DFT results

1. β-Nb₂N in P-31m: r²SCAN elastic shear modulus 135 GPa, tensile modulus 348 GPa
2. MnFe₃O₅ in Cmcm: r2SCAN+U E(trial's own order) − E(lowest order found, collinear or not) 5.5 meV per magnetic atom, stabilisation energy of non-collinear magnetic order at fixed crystal structure 6.2 meV per magnetic atom, angle between the closest noncollinear magnetic moments 142 °, energy lowering from the most stable collinear to a non-collinear spin structure 5.5 meV per magnetic atom, E(lowest coplanar or collinear) − E(noncoplanar) 0.0 meV per magnetic atom, stabilization energy of the lowest collinear or noncollinear state relative to the ferromagnet 117 meV per magnetic atom
3. Ag₃AsSe₄ in Pmn2₁: r²SCAN volume 25.3 A^3/atom
4. CdBiP in C2, (11-2)-oriented surface: r2SCAN+rVV10 surface energy 0.52 J/m²